Crystal, Space group, Case, Method, Remark, Result
Ti2IrNiSi2, P21/m, -, GGA-PBE, -, formation energy -0.90 eV per atom
ZnBi₂S₄, -, two-dimensional (2D) nanosheet, HSEsol, -, theoretical band-gap energy 1.81 eV
MnP-type PtGe, Pnma, -1% uniaxial strain along [010], r2SCAN+rVV10, -, mean density of states in a window of roughly ±0.2 eV centred on EF 0.238 states/eV per atom
Pt2CuHg, Fm-3m, -, r²SCAN, -, mean density of states in a window of roughly ±0.2 eV centred on EF 0.235 states/eV per atom; ⟨vF⟩ 8.349 10⁵ m/s
tetragonal Ba₂MnVO₆, P4/mmm, -, GGA-PBEsol, -, density 6.689 g/cm^3; mean NN distance 2.087 Å; unit cell dimension a 3.916 Å; lattice parameter c 7.715 Å; average V-site bond length (6 nearest neighbors) 1.933 Å
trigonal Sr₂In₂SnPb, P3m1, -, optB88-vdW, -, mean density of states in a window of roughly ±0.2 eV centred on EF 0.310 states/eV per atom
orthorhombic ZrTiSn₂, Pmn2₁, "biaxially strained by -2.25% in the (010) plane, cell otherwise fixed", r²SCAN, -, mean NN distance 2.774 Å; shortest Zr nearest-neighbour distance 2.835 Å; distance from Zr to its farthest first-shell neighbor 3.217 Å
trigonal PtWSe₄, P3m1, -, GFN1-xTB (tight binding), -, atomic volume 18.1 A^3/atom
Ge5SiN8, R-3m, +3% biaxial strain in the (0001) plane, r²SCAN, -, theoretical band-gap energy 1.81 eV
rhombohedral In₂SeS, R3m, -, optB88-vdW, without LO-TO splitting, ω_max(Γ) 259 cm⁻¹
orthorhombic Mn₃CoNi₄, Cmmm, (001)-plane biaxial strain: +0.8%, GGA-PBE, doubtful, net spin moment 1.84 Bohr magnetons per atom
ScTaPb2Ge2, C2, +1.5% biaxial strain in the (100) plane, DFT-LDA, -, theoretical band-gap energy 0.00 eV